With ωB97M-V//r2SCAN+rVV10, we obtain for the reaction RuCpEt(CO)2 → Ru(C5H5)Et(CO)* + CO (RuCpEt(CO)2 = dicarbonyl(cyclopentadienyl)(ethyl)ruthenium) on Si(100)-(2×1), with one H on each dimer atom (1.18 nm² cell) (remark: not checked against measurements) a ΔE, separated reactants → adsorbed products of -0.15 eV, a ΔE, separated reactants → separated products of 0.00 eV and a byproduct desorption energy, E<sub>des</sub> of 0.16 eV. With ωB97M-V//r2SCAN+rVV10, we obtain for the reaction Si-H* + Hf(NMe2)4 → Si-Hf(NMe2)3* + HNMe2 (Hf(NMe2)4 = tetrakis(dimethylamido)hafnium) on (0001) face of 4H-SiC with a single hydrogen atom on every outermost silicon (0.98 nm² cell) (remark: not checked against measurements; on the hexagonally stacked one of this polytype's two terraces) a ΔE, separated reactants → separated products of 0.16 eV. Calculations on the reaction Ta((CH3)3CN)* → Ta* + (CH3)3CN* on Si-terminated TaSi2(10-12) with rev-vdW-DF2 (remark: this method puts whole depositions too far uphill) yield a Δ<sub>r</sub>E for separately adsorbed species of 0.68 eV. With optB88-vdW//rev-vdW-DF2, we obtain for the reaction Ru(PhEt)* + O* → Ru* + cyclo[C(CH2CH3)CH(O)CHCHCHCH]* on Ru(10-15) (PhEt: ethylbenzene) (remark: this method puts whole depositions too far uphill) a Δ<sub>r</sub>E for separately adsorbed species of 1.65 eV. Calculations on the reaction SiN* → N* + Si* on Si-terminated CoSi2(111) with optB88-vdW//rev-vdW-DF2 (remark: not checked against measurements; the surface itself rearranges) yield a Δ<sub>r</sub>E for separately adsorbed species of 0.95 eV. With rev-vdW-DF2//r2SCAN+rVV10, we obtain for the reaction Br* + H* → HBr(g) (recombinative desorption) at the two atoms of one dimer (Ge-Br and Ge-H) on otherwise adsorbate-free Ge(001)-(2×1) (2.56 nm² cell) (remark: not checked against measurements) a reaction energy with products at infinite separation of 1.74 eV. With r2SCAN on r2SCAN+rVV10 geometries, we obtain for the reaction Si-N + NH3 → Si-NH2 + H-N of one molecule with one Si-N bond in a-SiN:H with 20 at.% H (Si<sub>44</sub>N<sub>62</sub>H<sub>26</sub> model) (at one 1.78 Å bond picked for a low transition state, with the attacked Si bonded to 1 H and 3 N, and the leaving N to 3 Si at angles of 107° and 120° to the bond) (remark: the same calculation in r2SCAN+rVV10 missed its lab check on reaction energies; the glass is a bond-switching model) a Δ<sub>r</sub>E relative to the infinitely separated molecule and glass, negative if exoergic of -0.45 eV. Calculations on the reaction O-H* + Ru(chd)(CO)3 → O-Ru(CO)3(chd·H)* (Ru(chd)(CO)3 = tricarbonyl(1,3-cyclohexadiene)ruthenium) on model SiOCH: methylated a-SiO<sub>2</sub>, 2.8 Si-CH<sub>3</sub> nm⁻², 1.4 OH nm⁻² (1.45 nm² cell) with optB88-vdW//r2SCAN+rVV10 (remark: not checked against measurements; one patch of a glass that a learned potential made; the slab may have a lower form) yield a ΔE, separated reactants → adsorbed products of -0.67 eV. Calculations on the reaction Mo(CH2CHCHCH2)2* → Mo(CH2CHCHCH2)(CH2CHCHCH)* + H* on Mo(110) with optB88-vdW//rev-vdW-DF2 (remark: this method puts whole depositions too far uphill) yield a Δ<sub>r</sub>E for separately adsorbed species of -0.37 eV. With r2SCAN+rVV10//rev-vdW-DF2, we obtain for the reaction MoO(HCl)NCl2* → MoONCl2* + HCl* on Mo/N-terminated β-Mo2N(001) (remark: this method puts whole depositions too far uphill) a Δ<sub>r</sub>E for separately adsorbed species of -0.31 eV. With rev-vdW-DF2, we obtain for the reaction SiHI3* → SiI3* + H* on Cu(111) (remark: not checked against measurements) a Δ<sub>r</sub>E for separately adsorbed species of -1.04 eV. Calculations on SiClN(CH<sub>3</sub>)<sub>2</sub>(ads) → SiN(CH<sub>3</sub>)<sub>2</sub>(ads) + Cl(ads) on Ti<sub>5</sub>Si<sub>3</sub>(0001) with mixed Si/Ti termination with r2SCAN+rVV10//rev-vdW-DF2 (remark: not checked against measurements; run without spin, with rev-vdW-DF2's change with spin added; the program warned about an electronic state) yield a Δ<sub>r</sub>E for separately adsorbed species of -0.95 eV. With optB88-vdW//rev-vdW-DF2, we obtain for the reaction CH2C(O)CHC(CH)O* + O* → CH2C(O)CHC(C)O* + OH* on Rh(211) (remark: not checked against measurements) a Δ<sub>r</sub>E for separately adsorbed species of -0.31 eV. Calculations on H atom transfer from adsorbed CH<sub>3</sub>CH<sub>2</sub>CH<sub>2</sub>C to the Si-terminated C54-TiSi<sub>2</sub>(111) surface, leaving CH<sub>3</sub>CH<sub>2</sub>CHC* with rev-vdW-DF2 (remark: not checked against measurements) yield a Δ<sub>r</sub>E for separately adsorbed species of 0.10 eV. With r2SCAN+rVV10//rev-vdW-DF2, we obtain for the decomposition of surface-bound AlH(CH<sub>3</sub>) to surface-bound AlH and CH<sub>3</sub> on aluminum-terminated Al<sub>3</sub>Ta(110) (remark: this method puts whole depositions too far uphill) a Δ<sub>r</sub>E for separately adsorbed species of 0.95 eV. With RPBE//rev-vdW-DF2, we obtain for the elementary step NH<sub>3</sub>* + I* → NH<sub>2</sub>* + HI* on Al/Ni-terminated NiAl(110) (remark: not checked against measurements) a Δ<sub>r</sub>E for separately adsorbed species of 1.64 eV.